Simulation summary

## Ag2BaS2SeSr in Cm
PBEsol results
formation energy per atom: -1.22 eV atom⁻¹